At the vdW-DF-C09 level, Sn2BiNbO6 (space group R3, rhombohedral) shows a theoretical band gap of 1.81 eV.

According to hybrid DFT (HSE06), Hg4Se3Te (space group R3m, rhombohedral) (+1.2% biaxial strain in the (11-20) plane) has a theoretical band gap of 0.00 eV.

According to hybrid DFT (HSE06), HfTiMnCo (space group P4mm, tetragonal) has a density of states within about 0.2 eV of the Fermi level of 0.261 states/eV per atom and a mean Fermi velocity of 3.599 10⁵ m/s.

At the DFT (LDA) level, W2Ga (space group Fmmm, orthorhombic) shows a theoretical band gap of 0.00 eV.